Crystal	Symmetry	Method	Result
rhombohedral SrMgTe2	R-3m	MACE-MPA-0 (machine-learned potential)	polycrystalline shear modulus in the Voigt-Reuss-Hill approximation 20.27 GPa; Hill-averaged Young's modulus 51.84 GPa; elastic stiffness constant C11 62.06 GPa; elastic stiffness constant C12 28.55 GPa; elastic stiffness constant C13 24.97 GPa; elastic stiffness constant C33 70.81 GPa
Ni2CuAl	I4/mmm	MACE-MPA-0 (machine-learned potential)	polycrystalline shear modulus in the Voigt-Reuss-Hill approximation 70.48 GPa; Hill-averaged Young's modulus 184.9 GPa; total-energy difference E − E_P4/mmm 8.01 meV atom⁻¹; Poisson's ratio from the Hill-averaged bulk and shear moduli 0.312; v_L (polycrystal) 5.904 km/s; polycrystalline shear wave velocity 3.088 km/s
orthorhombic AgGaSTe	I212121	SevenNet-l3i5 (machine-learned potential)	polycrystalline shear modulus in the Voigt-Reuss-Hill approximation 12.60 GPa; Hill-averaged Young's modulus 34.55 GPa; largest normal-mode wavenumber at the simulation cell's Brillouin-zone center 290.8 cm^-1; Poisson's ratio from the Hill-averaged bulk and shear moduli 0.371; v_L (polycrystal) 3.425 km/s; polycrystalline shear wave velocity 1.551 km/s
triclinic CuAgCdSiSe2Te2	P1	PBEsol0	polycrystalline shear modulus in the Voigt-Reuss-Hill approximation 20.93 GPa; Hill-averaged Young's modulus 56.03 GPa; largest normal-mode wavenumber at the simulation cell's Brillouin-zone center 409.5 cm^-1; alloy formation enthalpy from the C2 parent compounds Cu2CdSiSe2Te2 and Ag2CdSiSe2Te2 1.526 meV atom⁻¹; Poisson's ratio from the Hill-averaged bulk and shear moduli 0.339; v_L (polycrystal) 3.840 km/s
orthorhombic ordered Cd0.25Zn0.25Hg0.5S0.25Te0.75	Amm2	Stillinger-Weber (force field)	polycrystalline shear modulus in the Voigt-Reuss-Hill approximation 18.97 GPa; Hill-averaged Young's modulus 50.31 GPa; largest normal-mode wavenumber at the simulation cell's Brillouin-zone center 343.1 cm^-1; alloy formation enthalpy from the Amm2 parent compounds CdHg3STe3 and CdZn3STe3 0.653 meV atom⁻¹; Poisson's ratio from the Hill-averaged bulk and shear moduli 0.326; v_L (polycrystal) 3.273 km/s
Ba2CN2Cl2	C2/m	N12	polycrystalline shear modulus in the Voigt-Reuss-Hill approximation 13.51 GPa; Hill-averaged Young's modulus 36.25 GPa; Poisson's ratio from the Hill-averaged bulk and shear moduli 0.342; v_L (polycrystal) 3.870 km/s; polycrystalline shear wave velocity 1.898 km/s
rhombohedral NaAg2ScCl6	R3	GGA-PBEsol	polycrystalline shear modulus in the Voigt-Reuss-Hill approximation 8.16 GPa; Hill-averaged Young's modulus 22.66 GPa; elastic stiffness constant C11 47.48 GPa; elastic stiffness constant C12 31.08 GPa; elastic stiffness constant C13 27.54 GPa
tetragonal MgAg2SnSe4	I-42m	PET-OMAD-S (machine-learned potential)	polycrystalline shear modulus in the Voigt-Reuss-Hill approximation 14.31 GPa; Hill-averaged Young's modulus 39.16 GPa; elastic stiffness constant C11 59.40 GPa; elastic stiffness constant C12 44.66 GPa; elastic stiffness constant C13 43.79 GPa; elastic stiffness constant C33 64.03 GPa
orthorhombic Ca2EuLa3Zn3In3	Imm2	PET-OMat-S (machine-learned potential)	polycrystalline shear modulus in the Voigt-Reuss-Hill approximation 19.64 GPa; Hill-averaged Young's modulus 50.40 GPa; largest normal-mode wavenumber at the simulation cell's Brillouin-zone center 157.9 cm^-1; alloy formation enthalpy from the F-43m parent compounds CaLaZnIn and EuLaZnIn 3.724 meV atom⁻¹; Poisson's ratio from the Hill-averaged bulk and shear moduli 0.283; v_L (polycrystal) 3.360 km/s
La2LuNi2	Cmmm	MACE-MPA-0 (machine-learned potential)	polycrystalline shear modulus in the Voigt-Reuss-Hill approximation 19.97 GPa; Hill-averaged Young's modulus 53.31 GPa; Poisson's ratio from the Hill-averaged bulk and shear moduli 0.335; v_L (polycrystal) 3.219 km/s; polycrystalline shear wave velocity 1.605 km/s; θ_D from the mean sound velocity 184.8 K
tetragonal VNi2Ga	P4/mmm	PET-OMat-S (machine-learned potential)	polycrystalline shear modulus in the Voigt-Reuss-Hill approximation 73.74 GPa; Hill-averaged Young's modulus 193.8 GPa; elastic stiffness constant C11 250.1 GPa; elastic stiffness constant C12 117.2 GPa; elastic stiffness constant C13 147.2 GPa; elastic stiffness constant C33 240.9 GPa
orthorhombic Ba2NiSi3	Pmm2	SevenNet-l3i5 (machine-learned potential)	polycrystalline shear modulus in the Voigt-Reuss-Hill approximation 22.53 GPa; Hill-averaged Young's modulus 59.35 GPa; Poisson's ratio from the Hill-averaged bulk and shear moduli 0.317; v_L (polycrystal) 4.259 km/s; polycrystalline shear wave velocity 2.204 km/s; θ_D from the mean sound velocity 251.5 K
monoclinic ordered Cu2ZnSiSe3.5S0.5	Pm	PET-OMAD-S (machine-learned potential)	polycrystalline shear modulus in the Voigt-Reuss-Hill approximation 30.89 GPa; Hill-averaged Young's modulus 80.97 GPa; largest normal-mode wavenumber at the simulation cell's Brillouin-zone center 450.4 cm^-1; alloy formation enthalpy from the Pmn21 parent compounds Cu2ZnSiS4 and Cu2ZnSiSe4 0.325 meV atom⁻¹; Poisson's ratio from the Hill-averaged bulk and shear moduli 0.310; v_L (polycrystal) 4.628 km/s
rhombohedral ordered Sr0.5Ca1.5Pt3Zn	R3m	PET-MAD-S 1.6 (machine-learned potential)	polycrystalline shear modulus in the Voigt-Reuss-Hill approximation 53.42 GPa; Hill-averaged Young's modulus 137.8 GPa; largest normal-mode wavenumber at the simulation cell's Brillouin-zone center 254.2 cm^-1; alloy formation enthalpy from the R-3m parent compounds Ca2Pt3Zn and Sr2Pt3Zn 5.429 meV atom⁻¹; Poisson's ratio from the Hill-averaged bulk and shear moduli 0.290; v_L (polycrystal) 4.043 km/s
rhombohedral Pd5Sn	R32	PET-OMat-S (machine-learned potential)	polycrystalline shear modulus in the Voigt-Reuss-Hill approximation 37.07 GPa; Hill-averaged Young's modulus 102.6 GPa; elastic stiffness constant C11 207.8 GPa; elastic stiffness constant C12 141.4 GPa; elastic stiffness constant C13 99.22 GPa; elastic stiffness constant C33 233.7 GPa
orthorhombic IrRuPt2O8	Immm	SevenNet-l3i5 (machine-learned potential)	polycrystalline shear modulus in the Voigt-Reuss-Hill approximation 86.72 GPa; Hill-averaged Young's modulus 232.4 GPa; largest normal-mode wavenumber at the simulation cell's Brillouin-zone center 751.0 cm^-1; Poisson's ratio from the Hill-averaged bulk and shear moduli 0.340; v_L (polycrystal) 5.983 km/s; polycrystalline shear wave velocity 2.945 km/s
orthorhombic Mo2CSi	Pmm2	PET-MAD-S 1.6 (machine-learned potential)	polycrystalline shear modulus in the Voigt-Reuss-Hill approximation 102.4 GPa; Hill-averaged Young's modulus 267.8 GPa; Poisson's ratio from the Hill-averaged bulk and shear moduli 0.307; v_L (polycrystal) 7.005 km/s; polycrystalline shear wave velocity 3.695 km/s; θ_D from the mean sound velocity 525.3 K
trigonal Mg3Hg2ZnS6	P3m1	PET-MAD-S 1.6 (machine-learned potential)	polycrystalline shear modulus in the Voigt-Reuss-Hill approximation 19.04 GPa; Hill-averaged Young's modulus 51.58 GPa; elastic stiffness constant C11 87.84 GPa; elastic stiffness constant C12 44.88 GPa; elastic stiffness constant C13 40.45 GPa; elastic stiffness constant C33 103.8 GPa
rhombohedral MgGa4As4Se	R3m	PET-OMAD-S+D3(BJ) (machine-learned potential)	polycrystalline shear modulus in the Voigt-Reuss-Hill approximation 28.88 GPa; Hill-averaged Young's modulus 75.45 GPa; elastic stiffness constant C11 115.2 GPa; elastic stiffness constant C12 43.13 GPa; elastic stiffness constant C13 35.42 GPa; elastic stiffness constant C33 125.1 GPa
monoclinic B4N2AsP	Pm	MACE-MPA-0 (machine-learned potential)	polycrystalline shear modulus in the Voigt-Reuss-Hill approximation 97.40 GPa; Hill-averaged Young's modulus 249.2 GPa; largest normal-mode wavenumber at the simulation cell's Brillouin-zone center 818.5 cm^-1; Poisson's ratio from the Hill-averaged bulk and shear moduli 0.279; empirically estimated Vickers hardness 14.71 GPa; v_L (polycrystal) 9.001 km/s
InScO3	R3c	GGA-PBEsol	polycrystalline shear modulus in the Voigt-Reuss-Hill approximation 70.68 GPa; Hill-averaged Young's modulus 186.9 GPa; elastic stiffness constant C11 294.8 GPa; elastic stiffness constant C12 154.0 GPa; elastic stiffness constant C13 118.6 GPa
rhombohedral ScHfN2	R-3m	PET-MAD-S 1.6 (machine-learned potential)	polycrystalline shear modulus in the Voigt-Reuss-Hill approximation 164.2 GPa; Hill-averaged Young's modulus 394.8 GPa; elastic stiffness constant C11 434.4 GPa; elastic stiffness constant C12 106.1 GPa; elastic stiffness constant C13 122.5 GPa; elastic stiffness constant C33 418.1 GPa
tetragonal ordered Cs0.5Rb0.5BrF	I4mm	PET-MAD-S 1.6 (machine-learned potential)	polycrystalline shear modulus in the Voigt-Reuss-Hill approximation 8.22 GPa; Hill-averaged Young's modulus 21.84 GPa; elastic stiffness constant C11 29.08 GPa; elastic stiffness constant C12 13.90 GPa; elastic stiffness constant C13 13.15 GPa; elastic stiffness constant C33 60.18 GPa
monoclinic CSi5	P2/m	r²SCAN	polycrystalline shear modulus in the Voigt-Reuss-Hill approximation 77.57 GPa; Hill-averaged Young's modulus 188.8 GPa; Poisson's ratio from the Hill-averaged bulk and shear moduli 0.217; empirically estimated Vickers hardness 11.71 GPa; v_L (polycrystal) 9.175 km/s; polycrystalline shear wave velocity 5.514 km/s
SnSi3Ge2N8	Pm	PET-OMAD-S+D3(BJ) (machine-learned potential)	polycrystalline shear modulus in the Voigt-Reuss-Hill approximation 72.44 GPa; Hill-averaged Young's modulus 186.9 GPa; largest normal-mode wavenumber at the simulation cell's Brillouin-zone center 987.7 cm^-1; alloy formation enthalpy from the Pm parent compounds SnSi5N8 and SnGe5N8 13.78 meV atom⁻¹; Poisson's ratio from the Hill-averaged bulk and shear moduli 0.290; empirically estimated Vickers hardness 10.94 GPa
tetragonal ordered Sn0.25Ge0.5Si0.25Te2	P-4	MACE-MPA-0 (machine-learned potential)	polycrystalline shear modulus in the Voigt-Reuss-Hill approximation 6.19 GPa; Hill-averaged Young's modulus 16.22 GPa; elastic stiffness constant C11 20.25 GPa; elastic stiffness constant C12 6.74 GPa; elastic stiffness constant C13 15.40 GPa; elastic stiffness constant C33 23.81 GPa
AlIn3O4	Amm2	HISS	polycrystalline shear modulus in the Voigt-Reuss-Hill approximation 35.86 GPa; Hill-averaged Young's modulus 97.08 GPa; largest normal-mode wavenumber at the simulation cell's Brillouin-zone center 683.5 cm^-1; alloy formation enthalpy from the I4/mmm parent compounds InO and AlO -16.11 meV atom⁻¹; Poisson's ratio from the Hill-averaged bulk and shear moduli 0.354; v_L (polycrystal) 5.362 km/s
tetragonal Ca2OPo	P4/nmm	GGA-PBEsol	polycrystalline shear modulus in the Voigt-Reuss-Hill approximation 24.56 GPa; Hill-averaged Young's modulus 63.71 GPa; elastic stiffness constant C11 88.33 GPa; elastic stiffness constant C12 70.17 GPa; elastic stiffness constant C13 17.36 GPa
AlB4N5	R3m	PET-OMAD-S (machine-learned potential)	polycrystalline shear modulus in the Voigt-Reuss-Hill approximation 234.2 GPa; Hill-averaged Young's modulus 560.0 GPa; elastic stiffness constant C11 653.8 GPa; elastic stiffness constant C12 151.8 GPa; elastic stiffness constant C13 79.94 GPa; elastic stiffness constant C33 835.9 GPa
tetragonal LiZnAs	P4/nmm	PET-MAD-S 1.6 (machine-learned potential)	polycrystalline shear modulus in the Voigt-Reuss-Hill approximation 24.79 GPa; Hill-averaged Young's modulus 63.45 GPa; elastic stiffness constant C11 120.9 GPa; elastic stiffness constant C12 8.07 GPa; elastic stiffness constant C13 21.78 GPa; elastic stiffness constant C33 88.94 GPa
monoclinic Ag2CS3	P21/m	SevenNet-0 (machine-learned potential)	polycrystalline shear modulus in the Voigt-Reuss-Hill approximation 6.50 GPa; Hill-averaged Young's modulus 17.87 GPa; largest normal-mode wavenumber at the simulation cell's Brillouin-zone center 857.4 cm^-1; Poisson's ratio from the Hill-averaged bulk and shear moduli 0.375; v_L (polycrystal) 2.787 km/s; polycrystalline shear wave velocity 1.245 km/s
orthorhombic Ni5Ag3	Cmmm	PET-OMat-S (machine-learned potential)	polycrystalline shear modulus in the Voigt-Reuss-Hill approximation 52.24 GPa; Hill-averaged Young's modulus 140.1 GPa; Poisson's ratio from the Hill-averaged bulk and shear moduli 0.341; v_L (polycrystal) 4.734 km/s; polycrystalline shear wave velocity 2.327 km/s; θ_D from the mean sound velocity 328.6 K